* Zr8ZnC4 in No. 87: r²SCAN field gradient Vzz (Zn) 1.26 ×10²¹ V/m², field gradient's asymmetry (Zn) 0.00, quadrupole coupling size (Zn) 3.71 MHz, highest NQR line (Zn) 1.11 MHz, field gradient Vzz (C) 0.52 ×10²¹ V/m², field gradient's asymmetry (C) 0.03
* NaY2PaS6 in No. 146: r²SCAN+rVV10 shifted to the HSE06 gap refractive index at 589 nm (across c) 2.46, refractive index at 589 nm (along c) 2.45
* Na2HoWO4(PO4) in No. 73: r²SCAN field gradient Vzz (P) 1.44 ×10²¹ V/m², field gradient's asymmetry (P) 0.15
* Na2NiSnF8 in No. 65: HSE06 theoretical least direct gap 5.00 eV, theoretical band gap with spin-orbit coupling 4.97 eV